Computed values

Ge3As2Te6 [Cm] by rev-vdW-DF2 -> V/N 27.6 A^3/atom
CsCl2F [Pnma] by r²SCAN -> V/N 28.3 A^3/atom